PbSn$_{4}$SeTe$_{4}$ in I4mm (+1% (100) biaxial strain) was studied in r2SCANh, where its average volume per atom equals 32.7 Å³ per atom.